Simulation summary

| crystal | system | theory | remark | average dynamical charge of Bi, Born (transverse) [e] | average dynamical charge of Zr, Born (transverse) [e] | average dynamical charge of O, Born (transverse) [e] |
|---|---|---|---|---|---|---|
| polar orthorhombic (Pca21) ZrO₂ with Bi on 18.8% of the cation sites and compensating vacancies on 4.69% of the O sites | unstressed, disorder represented by a single Zr₂₆Bi₆O₆₁ quasirandom cell | r2SCAN+rVV10 | a more distorted form of the stress-free polar phase is lower | 4.50 | 5.42 | -2.75 |